{"compound": "t-phase ZrO₂ (space group P42/nmc) with 25 cation% Ce", "system": "zero stress, one Zr₂₄Ce₈O₆₄ special quasirandom structure (SQS)", "method": "DFT (LDA)", "remark": "not checked against measurements", "mean electronic dielectric constant": 6.21}
{"compound": "tetragonal Hf₀.₅Zr₀.₅O₂ in P42/nmc with La at 6.25% and Ge at 3.12% of the cation sites and O vacancies at 1.56% of the O sites for charge neutrality", "system": "zero stress, one Zr₁₅Hf₁₄La₂GeO₆₃ special quasirandom structure (SQS)", "method": "hybrid DFT (HSE06)", "remark": "not checked against measurements", "mean electronic dielectric constant": 4.53}
{"compound": "N-doped monoclinic Hf₀.₅Zr₀.₅O₂ (P21/c) with N on 6.25% of anion sites and charge-compensating vacancies on 3.12% of O sites", "system": "zero stress, one Hf₁₆Zr₁₆O₅₈N₄ special quasirandom structure (SQS)", "method": "DFT (r2SCAN)", "remark": "not checked against measurements", "mean electronic dielectric constant": 4.83}
{"compound": "tetragonal (P42/nmc) HfO2 with Y on 6.25% of the cation sites and compensating vacancies on 1.56% of the O sites", "system": "clamped to the polar phase's (001) plane at -1% biaxial strain, in its own lowest orientation, one quasi-random Hf30Y2O63 cell", "method": "DFT (PBEsol)", "remark": "not checked against measurements", "mean electronic dielectric constant": 5.11}
{"compound": "m-phase Hf₀.₅Zr₀.₅O₂ (P21/c) containing scandium at 3.12% and tantalum at 3.12% of all cations", "system": "zero stress, one Hf₁₅Zr₁₅ScTaO₆₄ special quasirandom structure (SQS)", "method": "DFT (PBEsol)", "remark": "not checked against measurements", "mean electronic dielectric constant": 5.16}
{"compound": "monoclinic (P21/c) ZrO2 with Sn on 37.5% of the cation sites", "system": "stress-free, one quasi-random Zr20Sn12O64 cell", "method": "DFT (LDA)", "remark": "not checked against measurements; the monoclinic phase is strongly distorted", "mean electronic dielectric constant": 5.08}
{"compound": "Pca2₁ Hf₀.₅Zr₀.₅O₂ with Lu on 12.5% and Ta on 12.5% of the cation sites", "system": "zero stress, one Hf₁₂Zr₁₂Lu₄Ta₄O₆₄ special quasirandom structure (SQS)", "method": "r²SCAN+rVV10", "remark": "not checked against measurements", "mean electronic dielectric constant": 4.92}
{"compound": "polar o-Hf₀.₅Zr₀.₅O₂ with 9.38% of the cations replaced by Mn and 4.69% of the O sites left vacant as compensation", "system": "zero stress, one Zr₁₅Hf₁₄Mn₃O₆₁ special quasirandom structure (SQS)", "method": "DFT (PBEsol)", "remark": "not checked against measurements", "mean electronic dielectric constant": 5.38}
{"compound": "polar o-Hf₀.₅Zr₀.₅O₂ with 12.5% of the cations replaced by Gd and 3.12% of the O sites left vacant as compensation", "system": "zero stress, one Hf₁₄Zr₁₄Gd₄O₆₂ special quasirandom structure (SQS)", "method": "r²SCAN+rVV10", "remark": "not checked against measurements", "mean electronic dielectric constant": 4.76}
{"compound": "polar o-HfO₂ with 9.38% of the cations replaced by Pb and 4.69% of the O sites left vacant as compensation", "system": "zero stress, one Hf₂₉Pb₃O₆₁ special quasirandom structure (SQS)", "method": "r²SCAN+rVV10", "remark": "not checked against measurements", "mean electronic dielectric constant": 4.91}
{"compound": "Ga-doped tetragonal (P42/nmc) Hf₀.₅Zr₀.₅O₂ with Ga on 6.25% of cation sites and compensating vacancies on 1.56% of O sites", "system": "in-plane lattice fixed to the polar phase's (111) plane at +1% biaxial strain, most stable orientation of this phase, one Hf₁₅Zr₁₅Ga₂O₆₃ special quasirandom structure", "method": "DFT (LDA)", "remark": "not checked against measurements; the tetragonal cell is distorted, and is tetragonal only on average", "mean electronic dielectric constant": 5.28}
{"compound": "undoped tetragonal Hf₀.₅Zr₀.₅O₂ (P42/nmc) with charge-uncompensated vacancies on 4.69% of O sites", "system": "zero stress, one Hf₁₆Zr₁₆O₆₁ special quasirandom structure (SQS)", "method": "DFT (r2SCAN)", "remark": "not checked against measurements", "mean electronic dielectric constant": 5.58}
{"compound": "monoclinic (P21/c) Hf0.5Zr0.5O2 with Ca on 6.25% of the cation sites and W on 6.25% of the cation sites", "system": "stress-free, one quasi-random Hf14Zr14Ca2W2O64 cell", "method": "DFT (LDA)", "remark": "not checked against measurements", "mean electronic dielectric constant": 5.26}
{"compound": "polar orthorhombic (Pca21) Hf0.5Zr0.5O2 with Y on 6.25% of the cation sites and compensating vacancies on 1.56% of the O sites", "system": "stress-free, one quasi-random Hf15Zr15Y2O63 cell", "method": "DFT (r2SCAN)", "remark": "not checked against measurements", "mean electronic dielectric constant": 4.79}
{"compound": "Pca2₁ HfO₂ with Si on 3.12% and Ti on 3.12% of the cation sites", "system": "zero stress, one Hf₃₀SiTiO₆₄ special quasirandom structure (SQS)", "method": "hybrid DFT (HSE06)", "remark": "not checked against measurements", "mean electronic dielectric constant": 4.42}
{"compound": "tetragonal polymorph of HfO₂ (P42/nmc)", "system": "on a (011) polar-phase template at -3% epitaxial strain, each phase in its own minimum-energy orientation", "method": "DFT (r2SCAN)", "remark": "not checked against measurements; the tetragonal cell is distorted, and is tetragonal only on average", "mean electronic dielectric constant": 4.50}